hydrogen-terminated Si(110) surface, reaction GeCl4(g) + H* → GeCl3* + HCl(g) (exchange with a surface group; the two bonds swap partners) at a surface Si atom, 1.25 nm² supercell; HSE06-D3(BJ)//r²SCAN+rVV10 with a ωB97M-V cluster correction (remark: not checked against measurements); adsorption energy E_ads of the reactant (negative = exothermic) -0.41 eV; ΔE_rxn (separated reactants → separated products) -0.07 eV; reaction energy ΔEr before product desorption, referenced to the separated reactants -0.30 eV; desorption energy of the gas-phase product 0.23 eV
gaseous Se(iPr)⁺, triplet, cation of: isopropylselenium; ωB97X-D3(BJ); selenium–carbon distance (centre to ligand) 1.922 angstrom
CH2OH on Si-terminated h-MoSi2(10-11); optB88-vdW//rev-vdW-DF2 (remark: the same calculation in rev-vdW-DF2 missed its lab check; the surface itself rearranges); formation energy w.r.t. CH4(g) + H2O(g) + H2(g) 0.75 eV
amorphous In-Ga-Zn oxide (In:Ga:Zn = 1:3:6), O atom (bonded to 2 Ga and 1 Zn; 3.47 Å from the defect) at interstitial H (charge -1; as a hydroxyl; nearest metals Zn at 2.5 Å, Zn at 2.6 Å, Zn at 2.7 Å, Ga at 2.8 Å and Ga at 2.8 Å); HSE06 on r²SCAN geometries (remark: such values missed their lab check; a learned potential made the glass; metals trap two of the electrons, and in HSE06 such forms are almost never as stable as charge +1); C_Q(¹⁷O) 4.60 MHz
polar orthorhombic HfO2 (space group Pca2_1) with 3.12% of the cations replaced by Al and 1.56% of the anions replaced by F, stress-free, single Hf31AlO63F special quasirandom structure, collective polarization reversal through the Pbcm intermediate with oxygen crossing the cation planes; DFT-LDA (remark: the same calculation in r2SCAN+rVV10 missed its lab check; real films switch at far lower fields); intrinsic coercive field from the maximum slope of the switching path, forward 15.8 MV/cm; intrinsic switching field from the maximum slope of the energy path, backward 15.8 MV/cm
I in place of one Si atom 4.1 Å below the Si-terminated NbSi2(10-12) surface; rev-vdW-DF2; signed vertical distance of I above the clean slab's top atoms -4.08 angstrom; I off-centering distance 0.06 angstrom; distance between I and the closest Nb atom 2.67 angstrom; distance between I and the closest Si atom 2.82 angstrom; Bader effective charge of I -0.52 e; maximum host-atom displacement 0.30 angstrom
gaseous B(SiH3)2⁺, singlet, cation of: bis(silyl)boron; ωB97X-D3(BJ); boron–silicon distance (centre to ligand) 2.030 angstrom; θ(Si–B–Si) 180 deg
polar orthorhombic (Pca21) ZrO2 with Sr on 3.12% of the cation sites and Mo on 3.12% of the cation sites, stress-free, one quasi-random Zr30SrMoO64 cell; HSE06 hybrid DFT (remark: not checked against measurements); mean high-frequency relative permittivity 4.68
gas-phase reaction SiH3(NiPr2) + HF → SiH3F + HNiPr2; ωB97M(2)//PBE0-D3(BJ) (remark: not checked against measurements; the barrier from the reactants' complex may be much higher); one-step enthalpic barrier at 298 K, measured from the isolated reactants 8.4 kJ/mol
HfZrO4 (space group Pc), Al on Zr's site, polar orthorhombic phase, Hf and Zr in alternate (001) planes, charge 0, spin 1/2, about C1 symmetry; HSE06 hybrid DFT (remark: a lower, rearranged state exists); summed spin population Σρ(Al) -0.01 electrons; summed spin population Σρ(Hf) -0.01 electrons; summed spin population Σρ(O) 1.03 electrons; summed spin population Σρ(Zr) -0.01 electrons
wurtzite SiC, 180° domain wall, (11-20) wall plane, armchair-type inversion domain boundary, (0001) biaxial strain -4%; HSE06 on r²SCAN+rVV10 geometries (remark: not checked against measurements; small changes of the gap are unreliable); calculated band gap (of a single domain, on the supercell's k-mesh) 2.59 eV; calculated band gap (with the walls, on the supercell's k-mesh) 2.82 eV; valence band maximum referenced to the monodomain VBM -0.07 eV; ΔEc relative to a single domain 0.17 eV
reaction Mo(PhMe)2(g) + 14 HCOOH(g) → Mo(s) + 28 CO(g) + 22 H2(g); ωB97M(2) with measured sublimation enthalpies (remark: the same calculation in ωB97M-V missed its lab check); enthalpy change of the reaction at 298 K 21.09 eV